Calculated properties

| compound | symmetry | method | result |
|---|---|---|---|
| V4Ni5 | No. 139 | DFT-r2SCAN | intensity reflection coefficient at 450 nm 63 %; intensity reflection coefficient at 550 nm 65 %; intensity reflection coefficient at 633 nm 63 %; intensity reflection coefficient at 650 nm 63 % |
| 1,4-dichlorobenzene (C6H4Cl2) | No. 14 | r2SCAN+rVV10 | ∂E_g/∂p -115 meV/GPa; calculated dE_g/d ln V 1.25 eV; calculated dE_g^dir/d ln V 0.23 eV; B 10.8 GPa |